First-principles data

## Mg3Se2Te (Cc), substitutional Sb on the Se site (Sb_Se) (site 1 of 2), 1 in 16
DFT (PBEsol) results
total spin magnetic moment of the cell: 1 μB
maximum local spin moment: 0.300 μB

## NaCl-type RaO, Ra-site Y, 1 in 16
HSE06 hybrid DFT results
remark: doubtful
total spin magnetic moment of the cell: 0.000 μB
maximum local spin moment: 0.000 μB

## BaFe2P2O8 (R-3), Sn substituting for P, 12.5% Sn
r2SCAN+rVV10 results
total spin magnetic moment of the cell: 33 μB
maximum local spin moment: 3.648 μB

## LiCa2NTe (P4/mmm), substitutional Co on the Li site (Co_Li), 1 in 6
DFT (PBEsol) results
total spin magnetic moment of the cell: 2.078 μB
maximum local spin moment: 1.691 μB

## CsK2InCl6 (R3), substitutional Ba on the K site (Ba_K) (site 2 of 2), 1 in 6
r2SCAN meta-GGA results
total spin magnetic moment of the cell: 1 μB
maximum local spin moment: 0.376 μB

## ScGaMgO4 (R3m), substitutional Li on the Mg site (Li_Mg), 1 in 4
r2SCAN meta-GGA results
total spin magnetic moment of the cell: 0.999 μB
maximum local spin moment: 0.221 μB

## In2AlN3 (P63mc), neutral Al monovacancy (V_Al), 48-atom cell
r2SCAN meta-GGA results
total spin magnetic moment of the cell: 3 μB
maximum local spin moment: 0.711 μB

## Ba7Sb4O (C2/m), neutral Ba monovacancy (V_Ba) (site 4 of 4), 36-atom cell
DFT-LDA results
total spin magnetic moment of the cell: 1.904 μB
maximum local spin moment: 0.266 μB

## Zn3SSe2 (P3m1), neutral Zn vacancy (site 4 of 6), 36-atom cell
BLYP results
remark: doubtful
total spin magnetic moment of the cell: 0.000 μB

## stannite-type CZTSe, substitutional Ru on the Cu site (Ru_Cu), 1 in 8
DFT (PBEsol) results
remark: doubtful: the moment doesn't fit the electron count, so bands are partly filled on this k-mesh
total spin magnetic moment of the cell: 1.889 μB
maximum local spin moment: 0.982 μB

## In3Al3P5As (P1), substitutional Si on the In site (Si_In) (site 2 of 3), 1 in 6
DFT (PBEsol) results
remark: doubtful
total spin magnetic moment of the cell: 0.164 μB
maximum local spin moment: 0.023 μB

## SrAgVO4 (P21/m), substitutional Mo on the vanadium site (Mo_V), 1 in 4
DFT (PBEsol) results
remark: doubtful: the moment doesn't fit the electron count, so bands are partly filled on this k-mesh
total spin magnetic moment of the cell: 0.838 μB
maximum local spin moment: 0.190 μB

## BiInMn2O6 (R3), substitutional Sb on the Bi site (Sb_Bi), 1 in 4
r2SCAN+rVV10 results
total spin magnetic moment of the cell: 34 μB
maximum local spin moment: 4.176 μB

## CaAl2O4 (P21/m), Nb substituting for Al (site 2 of 2), 1 in 8
PBEsol+SOC results
total spin magnetic moment of the cell: 1.996 μB
maximum absolute site-resolved orbital moment m_orb: 0.090 μB

## BaMnS2O8 (P321), neutral native Mn interstitial (Mn_i), 36-atom cell
r2SCAN meta-GGA results
total spin magnetic moment of the cell: 18 μB
maximum local spin moment: 4.193 μB

## SrCo2GeN (Cmcm), neutral Co on the Ge site (Co_Ge), 30-atom cell
HSEsol results
remark: doubtful: the cells may be in different spin or electronic states, so their differences needn't come from the stated change
total spin magnetic moment of the cell: 23.01 μB
maximum local spin moment: 2.191 μB

## Cd3HgS2Te2 (R3m), substitutional Bi on the Te site (Bi_Te) (next to 1 Cd and 3 Hg), 1 in 8
DFT-LDA results
remark: doubtful: the moment doesn't fit the electron count, so bands are partly filled on this k-mesh
total spin magnetic moment of the cell: 0.651 μB
maximum local spin moment: 0.243 μB

## LiCNS (Pnma), neutral C on the S site (C_S), 32-atom cell
DFT (PBEsol) results
total spin magnetic moment of the cell: 2 μB
maximum local spin moment: 0.450 μB

## SrRuOsO6 (P312), substitutional N on the O site (N_O), 16.7% N
OFR2 results
total spin magnetic moment of the cell: 1 μB
maximum local spin moment: 1.039 μB

## cesium octahydrotriborate (CsB3H8) (Cmcm), neutral B monovacancy (V_B) (5-fold site), 72-atom cell
DFT-LDA results
total spin magnetic moment of the cell: 1 μB
maximum local spin moment: 0.463 μB

## Ag3TaSSe3 (R3m), Pb substituting for Ag, 1 in 12
DFT (PBEsol) results
total spin magnetic moment of the cell: 0.997 μB
maximum local spin moment: 0.159 μB

## Cu2InMnSe4 (I-42m), substitutional Ni on the Mn site (Ni_Mn), 1 in 4
HSE06 hybrid DFT results
total spin magnetic moment of the cell: 15 μB
maximum local spin moment: 4.412 μB

## Zn8SeTe7 (P3m1), neutral Zn vacancy (site 3 of 8), 48-atom cell
r2SCAN+rVV10 results
remark: doubtful: the moment doesn't fit the electron count, so bands are partly filled on this k-mesh
total spin magnetic moment of the cell: 1.153 μB
maximum local spin moment: 0.180 μB

## InGa6AlN8 (F-43m), neutral N monovacancy (V_N) (next to 1 Al and 3 Ga), 32-atom cell
r2SCAN meta-GGA results
remark: doubtful: the moment doesn't fit the electron count, so bands are partly filled on this k-mesh
total spin magnetic moment of the cell: 0.777 μB
maximum local spin moment: 0.117 μB

## ZnTe (F-43m), Sc substituting for Zn, 1 in 16
WC results
remark: doubtful: the moment doesn't fit the electron count, so bands are partly filled on this k-mesh
total spin magnetic moment of the cell: 0.750 μB
maximum local spin moment: 0.596 μB

## InGa5Al2As8 (R3m), Pb substituting for Al (site 1 of 2), 1 in 6
r2SCAN meta-GGA results
remark: doubtful
total spin magnetic moment of the cell: 0.375 μB
maximum local spin moment: 0.043 μB

## CsAlF4 (P-62m), Si substituting for Al, 1 in 6
WC results
remark: doubtful
total spin magnetic moment of the cell: 0.332 μB
maximum local spin moment: 0.019 μB

## Lu4Hf3O12 (P-1), substitutional P on the O site (P_O) (site 6 of 6), 1 in 24
r2SCAN meta-GGA results
total spin magnetic moment of the cell: 1 μB
maximum local spin moment: 0.471 μB

## stannite copper cadmium tin selenide (I-42m), substitutional Ni on the Sn site (Ni_Sn), 1 in 4
r2SCAN meta-GGA results
total spin magnetic moment of the cell: 2.002 μB
maximum local spin moment: 1.218 μB

## kesterite-type copper zinc germanium sulfide, substitutional Ni on the Ge site (Ni_Ge), 1 in 5
vdW-DF2 results
total spin magnetic moment of the cell: 1.998 μB
maximum local spin moment: 0.973 μB

## lanthanum vanadate (LaVO4) (I41/a), substitutional Cl on the O site (Cl_O), 12.5% Cl
r2SCAN meta-GGA results
total spin magnetic moment of the cell: 1 μB
maximum local spin moment: 0.758 μB

## Nb2Sb12Te21 (R-3), far pair
r2SCAN meta-GGA results
total spin magnetic moment of the cell: 4 μB
maximum local spin moment: 1.549 μB